Calculated properties

Task: estimate the PBEsol result for the band of the O-H stretch of OH bonded to Si (one mode per cell) at the reacting site before the step O-SiMe3* + GaMe3 → O-GaMe2* + SiMe4 (earlier: SiMe3(NMe2) binds at O-H and loses NMe2 as HNMe2) on α-cristobalite SiO2(101) with a single-silanol density of 4.9 nm⁻² (lateral cell size 1.6 nm²) (remark: not checked against measurements).
Answer: infrared intensity per cell for polarization perpendicular to the surface 32 km/mol